Calculated properties

A Zn atom (bonded to 4 O at 1.89 to 1.98 Å) in InGaZnO<sub>4</sub> in the amorphous state (quenched, defect-free, sample ID 1) was studied in r2SCAN meta-GGA (remark: such values missed their lab check; a learned potential made the glass), where its ⁶⁷Zn quadrupolar coupling constant C_Q equals -12.3 MHz and its electric field gradient asymmetry parameter equals 0.23.
The band of the antisymmetric C-H stretch of CH3 bonded to Si (16 modes per cell) on α-cristobalite SiO2(101) with 4.9 Si-CH3 per nm² (cell area 1.6 nm²) was studied in DFT (PBEsol), where its mean length of the bonds involved in the stretch equals 1.102 Å.